Calculated properties

[r2SCAN+rVV10] P-3m1 SnSe2(0001) on I-42m Ag2BaGeS4(100): work of separation = 0.263 J/m², shortest distance across = 3.25 Å, interface dipole = 0.343 eV
[r2SCAN+rVV10] Lu₂WO₆(001) [P2/c]/ZnP₂(001) [P4₃2₁2], coincidence cell 2: work of separation = 1.17 J/m², shortest distance across = 1.93 Å, interface dipole = -0.722 eV
[r2SCAN+rVV10] Ru₅Si₃(010) [Pbam]/W(110) [Im3̄m]: work of separation = 5.11 J/m², shortest distance across = 2.34 Å, contact potential = -0.410 eV
[r2SCAN+rVV10] NbFeSb(110) [F4̄3m]/HfO₂(110) [Fm3̄m]: work of separation = 1.84 J/m², shortest distance across = 1.99 Å, interface dipole = 1.33 eV
[r2SCAN+rVV10] I-42d AgAlS2(110) on F-43m ZnS(110): work of separation = 0.496 J/m², shortest distance across = 2.35 Å, interface dipole = 0.335 eV
[r2SCAN+rVV10] CaMg₂As₂(0001) [P3̄m1]/ZrO₂(100) [Pca2₁]: work of separation = 1.27 J/m², shortest distance across = 1.96 Å, interface dipole = -0.561 eV
[r2SCAN+rVV10] VRh₃(111) [Pm3̄m]/Mg(0001) [P6₃/mmc]: work of separation = 3.23 J/m², shortest distance across = 2.53 Å, contact potential = 1.17 eV
[r2SCAN+rVV10] Se(101̄0) [P3₁21]/CaO₂(001) [I4/mmm]: work of separation = 0.314 J/m², shortest distance across = 2.87 Å, interface dipole = 0.298 eV
[r2SCAN+rVV10] Ti₂N(210) [P4₂/mnm]/TaBO₄(100) [I4₁/amd] (remark: this method failed a lab check: work of separation): work of separation = 2.90 J/m²
[r2SCAN+rVV10] Pm-3m RuAl(100) on Amm2 La4O4Se3(100) (remark: this method failed a lab check: work of separation): work of separation = 1.94 J/m²
[r2SCAN+rVV10] PdS(110) [P4₂/m]/BAs(110) [F4̄3m]: work of separation = 1.26 J/m², shortest distance across = 1.86 Å, interface dipole = 0.761 eV
[r2SCAN+rVV10] MgMoN₂(0001) [P6₃/mmc]/MgBe₂N₂(0001) [P3̄m1]: work of separation = 1.54 J/m², shortest distance across = 1.82 Å, interface dipole = 0.562 eV
[r2SCAN+rVV10] SrAl₄O₇(100) [C2/c]/Ga₂O₃(100) [C2/m]: work of separation = 0.744 J/m², shortest distance across = 1.95 Å, interface dipole = -0.979 eV
[r2SCAN+rVV10] HfS₃(001) [P2₁/m]/ZrO₂(100) [P4₂/nmc]: work of separation = 0.593 J/m², shortest distance across = 2.93 Å, interface dipole = -0.707 eV
[r2SCAN+rVV10] CaGa₄O₇(201̄) [C2/c]/BN(0001) [P6₃/mmc]: work of separation = 0.183 J/m², shortest distance across = 1.56 Å, interface dipole = -0.153 eV
[r2SCAN+rVV10] I4/mcm Mo5Si3(101) on P63/mmc Ti2GaC(0001): work of separation = 4.57 J/m², shortest distance across = 2.40 Å, contact potential = -0.133 eV